Simulation summary

Crystal & Space group & Case & Functional & Remark & ΔE$_f$ [eV] \\
\hline
KGeH$_3$ & No. 31 & neutral vacancy on the germanium sublattice, 40-atom cell, chemical potentials of the pure elements & DFT-HSE06 & doubtful: it includes the strain energy of another functional's geometry & 0.9 \\
MgZr$_3$ & No. 59 & neutral antisite magnesium on the zirconium sublattice (site 2 of 2), in the magnesium-rich limit, using a cell of 32 atoms & DFT-r2SCAN & - & 0.4 \\
HfV$_6$Ga$_6$ & No. 71 & neutral vacancy on the gallium sublattice (7-fold site), 26-atom cell, chemical potentials of the pure elements & DFT-HSE06 & doubtful: it includes the strain energy of another functional's geometry & 2.8 \\
Rh5Ge7 & I4mm & neutral Ge-on-Rh antisite (5-fold site), 36-atom cell, Ge-rich & DFT-r2SCAN & - & 2.2 \\
Zr$_2$Ti$_2$VN$_5$ & No. 166 & neutral vacancy on the vanadium sublattice, 40-atom cell, chemical potentials of the pure elements & SevenNet-0 (machine-learned potential) & - & 2.1 \\
ordered GaP$_{0.625}$As$_{0.375}$ & No. 160 & neutral vacancy on the phosphorus sublattice (site 2 of 5), 48-atom cell, chemical potentials of the pure elements & PET-MAD-S 1.6 (machine-learned potential) & - & 3.7 \\
NaLi$_2$InF$_6$ & No. 146 & neutral vacancy on the lithium sublattice (site 2 of 2), 40-atom cell, chemical potentials of the pure elements & DFT-HSE06 & doubtful: it includes the strain energy of another functional's geometry & 8.3 \\
InCu3Ga4O8 & Pmm2 & neutral Cu vacancy (site 1 of 3), 32-atom cell, from the pure elements & DFT-PBEsol & - & 1.0 \\
HfZrSn$_2$S$_8$ & No. 12 & neutral vacancy on the sulfur sublattice (next to 2 Sn and 1 Zr), 24-atom cell, chemical potentials of the pure elements & optPBE-vdW & - & 1.4 \\
Rb$_4$IrO$_4$ & No. 87 & neutral oxygen interstitial, 36-atom cell, chemical potentials of the pure elements & DFT (LDA) & not the ground state; doubtful: it includes the strain energy of another functional's geometry & -1.4 \\
Ni$_2$HfGe$_2$ & No. 129 & neutral vacancy on the nickel sublattice (5-fold site), 40-atom cell, chemical potentials of the pure elements & DFT-PBEsol & - & 1.2 \\
ordered CdS$_{0.4}$Se$_{0.6}$ & No. 119 & neutral vacancy on the cadmium sublattice (next to 4 S), 30-atom cell, chemical potentials of the pure elements & vdW-DF2 & doubtful: it includes the strain energy of another functional's geometry & 3.4 \\
Pt5Se7Te3 & P3m1 & neutral Pt vacancy (site 1 of 5), 45-atom cell, from the pure elements & SevenNet-l3i5 (machine-learned potential) & doubtful: it includes the strain energy of another functional's geometry & 1.2 \\
Hf$_2$CoCu$_3$Al$_2$ & No. 156 & neutral vacancy on the hafnium sublattice (8-fold site), 32-atom cell, chemical potentials of the pure elements & DFT-PBEsol & - & 3.6 \\
Mg$_2$Pt$_4$AlSi$_3$ & No. 115 & neutral antisite platinum on the silicon sublattice (8-fold site), 40-atom cell, chemical potentials of the pure elements & DFT-HSE06 & doubtful: it includes the strain energy of another functional's geometry & -1.4 \\
Cd4Hg2S5Te & C222 & neutral Te-on-S antisite (site 1 of 3), 24-atom cell, from the pure elements & DFT (LDA) & doubtful: it includes the strain energy of another functional's geometry & 0.3 \\
Ba$_4$La$_3$YTe$_8$ & No. 166 & neutral vacancy on the tellurium sublattice (next to 3 Ba and 3 La), 32-atom cell, chemical potentials of the pure elements & DFT-HSE06 & doubtful: it includes the strain energy of another functional's geometry & 4.4 \\
TiRh$_2$Al$_8$ & No. 71 & neutral vacancy on the aluminum sublattice (next to 7 Al, 3 Rh and 1 Ti), 33-atom cell, chemical potentials of the pure elements & DFT-HSE06 & doubtful: it includes the strain energy of another functional's geometry & 2.4 \\
Y$_8$ZnTe$_4$Se$_3$ & No. 166 & neutral antisite zinc on the yttrium sublattice (next to 2 Se, 3 Te and 1 Zn), 32-atom cell, chemical potentials of the pure elements & GAM & doubtful: it includes the strain energy of another functional's geometry & 1.7 \\
AuCuInSn$_3$ & No. 156 & neutral vacancy on the copper sublattice (next to 2 In and 6 Sn), 36-atom cell, chemical potentials of the pure elements & r2SCAN+SOC & doubtful: it includes the strain energy of another functional's geometry & 0.2 \\
SnSSe & No. 156 & neutral antisite selenium on the sulfur sublattice (site 3 of 4), 36-atom cell, chemical potentials of the pure elements & HSE06+D3(BJ) & doubtful: it includes the strain energy of another functional's geometry & 0.1 \\
Cs$_2$RbFeF$_6$ & No. 225 & neutral interstitial lithium atom, 30-atom cell, chemical potentials of the pure elements & DFT-r2SCAN & doubtful & -1.1 \\
ScNiAlO$_4$ & No. 74 & neutral antisite scandium on the nickel sublattice, 28-atom cell, chemical potentials of the pure elements & DFT-PBEsol & not the ground state & -5.8 \\
Cs$_3$PdH$_5$ & No. 127 & neutral vacancy on the hydrogen sublattice (1-fold site), 36-atom cell, chemical potentials of the pure elements & DFT-r2SCAN & - & 1.2 \\